VTi$_{2}$N$_{2}$ (#71); DFT-r2SCAN; E$_{f}$: -1.49 eV/atom
Nb$_{3}$Ge$_{2}$ (#127); r2SCAN+rVV10; calculated band gap: 0.00 eV